DFT results

DFT-PBEsol gives Mg segregated to the coincidence interface between Ru(0001) and Si-terminated 3C-SiC(111) (1 solute per 0.76 nm², 4:3 surface unit cell match, twist angle 30°, SiC strain 1.4% and 1.4%) (remark: not checked against measurements; an idealized interface, with no sites tried inside the SiC) an E$_{seg}$,min (from a bulk Ru substitutional site, negative if bound) of -1.16 eV.
DFT-r2SCAN gives Ni at the Σ13 (31-40)[0001] symmetric tilt grain boundary in hcp Ru (substituting on the most open Ru site, one solute atom per 0.83 nm²) (remark: this method missed its lab check) a segregation energy ΔE$_{seg}$ from a bulk Ru substitutional site (negative if bound) of -0.06 eV.